Simulation summary

Calculations on V_Si near the SiO2/4H-SiC(1-100) interface (5.6 Å into the 4H-SiC from interface 2, at a site bonded to 4 C) with DFT-HSE06 (remark: one site in one model; the defect moves or rebonds away from this site; this method missed its lab check) yield an effective electron correlation energy, U_eff, of the defect in charge state +1 of 0.80 eV, an effective electron correlation energy, U_eff, of the defect in charge state 0 of -0.03 eV and an effective electron correlation energy, U_eff, of the defect in charge state -1 of 0.42 eV.